DFT results

SnZn₅Nd₂(010) surface in Cmcm, no. 63, top layer Sn, then 2 Nd by r²SCAN → electron work function 4.07 eV
Na4MgTeO6 in C2, Li on Mg's site by HSE (remark: further charges may be stable) → (+1/0) defect level above the top of the valence band 0.55 eV, donor ionization energy (+1/0) 4.05 eV, acceptor ionization energy (0/-1) 1.11 eV, (0/-1) defect level below the bottom of the conduction band 3.49 eV
SrAl₂O₇B₂(011̄2) surface in R3̄c, no. 167, top layer half a plane of O, then half a plane of Sr, half a plane of O and B by r²SCAN → specific surface energy 1.30 J/m2
Rb2WS4 in Pnma, (100) surface, ending in S over Rb by r2SCAN+rVV10 → outward displacement of the outermost S atoms relative to the slab centre -0.09 Å
mercury(0001) surface in P6/mmm, no. 191, top layer Hg, then 2 Hg by r²SCAN → electron work function 4.31 eV; vs experimental value: Hg (solid): work function = 4.49 eV (bulk, stated for liquid or solid)
ZnMgO₂ in R3̄m, no. 166 by r²SCAN → atomic volume 9.5 Å^3/atom
MnCu₂SiS₄(120) surface in Pmn2₁, no. 31, top layer CuS, then MnS and S by r²SCAN → sphere-integrated magnetic moment of the topmost manganese atoms 4.14 μB
Ba2SeS in R-3m, S vacancy, in the growth that favours it most by r2SCAN+rVV10 with HSE06 band edges (remark: further charges may be stable) → formation energy in the +2 charge state with the Fermi level at the valence band maximum -3.83 eV, formation energy in the +1 charge state with the Fermi level at the valence band maximum -2.29 eV, formation energy in the 0 charge state with the Fermi level at the valence band maximum 0.52 eV
LiBeN in P21/c, N vacancy by r2SCAN with HSE06 band edges → no. of unpaired electrons for defect charge +3 0.00, no. of unpaired electrons for defect charge +2 1, no. of unpaired electrons for defect charge +1 0.00, no. of unpaired electrons for defect charge 0 1, no. of unpaired electrons for defect charge -1 0.00
Y5Pd2In4 in Pbam, (100) surface, ending in Y over In by r²SCAN → electron work function 3.57 eV
Ba₆TeSe₂S₃(100) surface in C2/m, no. 12, top layer Ba, then BaSeS, from the bulk band edges by HSE → CBM depth below vacuum 1.88 eV
GaZnAgTe₃ in Cm, no. 8, Ga-on-Zn antisite defect (Ga(Zn)) by HSE → (+1/0) defect level above the top of the valence band 0.96 eV, donor ionization energy (+1/0) 0.01 eV
wurtzite AlN in P63mc, Ge on Al's site next to Y on Al's site by HSE (remark: the host may rearrange around Ge_Al–Y_Al(-1)) → total spin moment for q = -1 0 μB
4H-SiC in P63mc, Ti on Si's site next to a vacancy of Si by HSE (remark: Ti_Si–v_Si(-4) may not be converged; Ti_Si–v_Si can rearrange into a lower defect; v_Si(-4) may not be converged; v_Si can rearrange into a lower defect) → association energy for Fermi energy at the conduction band edge (positive means attraction) 0.50 eV
In₄PdLa(010) surface in Cmcm, no. 63, top layer 2 In, then In by r²SCAN → electron work function 4.06 eV
Sc4PSe2S in P2/m, (001) surface, ending in half a plane of Se over 2 Sc by r²SCAN → mean of the two principal surface stresses (tension positive) 1.1 N/m